Computed values

Q: What does GGA-PBEsol give for the band of the O-H stretch of OH bonded to Hf and Si (one mode per cell) at the reacting site after the step Hf-O-H* + SiMe3(NMe2) → Hf-O-SiMe3* + HNMe2 (earlier: HfCl4 binds at O-H and loses Cl as HCl, then H2O replaces the grafted group's Cl with OH, releasing HCl (three times)) on α-cristobalite SiO2(101) with 4.9 single silanols per nm² (1.6 nm² cell) (remark: not checked against measurements; another conformer than in r2SCAN+rVV10; a dipole slope is far from the other methods'; the product may have lower forms)?
A: The infrared intensity per cell for polarization perpendicular to the surface is 20 km/mol.